Computed values

When an O atom (bonded to 2 In and 2 Zn; 3.23 Å from the defect) at an O vacancy (charge 0; the missing O was bonded to 1 In, 2 Ga and 1 Zn; nearest metals Ga at 1.5 Å, Zn at 1.7 Å, Ga at 2.4 Å, In at 2.5 Å and In at 3.5 Å) in non-crystalline InGaZnO<sub>4</sub> formed by cooling at 270 kelvin per picosecond is calculated with LAK on r2SCAN geometries (remark: such values missed their lab check; a learned potential made the glass; the sign means little, as η is near 1), the ¹⁷O quadrupolar coupling constant C_Q is -2.13 MHz.
We ran RPBE-D3//r2SCAN+rVV10 on Hf(MeCp)2Me(OMe) adsorbed on Si(100)-(2×1), with one H on each dimer atom (intact molecule, surface coverage 0.42 nm^-2) (remark: not checked against measurements) and found that its adsorption energy E<sub>ads</sub> (negative = exothermic) is -0.58 eV.
We ran HSE on an As-for-O substitution in romarchite (SnO) (remark: a further charge may be stable; this method missed its lab check) and found that its maximum stable charge state is 0.00 e and its lowest stable defect charge state is -1 e.
We ran rev-vdW-DF2 on a 5-layer stack of MoS2 in AbA BcB CaC AbA BaB stacking (stacking sequence read from the bottom up, capital letters denote anions) (remark: not checked against measurements) and found that its vertical distance between the adjacent surface atomic planes of layers 1 and 2, counted from the bottom is 3.018 angstrom, its vertical distance between the adjacent surface atomic planes of layers 2 and 3, counted from the bottom is 3.016 angstrom, its vertical distance between the adjacent surface atomic planes of layers 3 and 4, counted from the bottom is 3.016 angstrom and its vertical distance between the adjacent surface atomic planes of layers 4 and 5, counted from the bottom is 3.041 angstrom.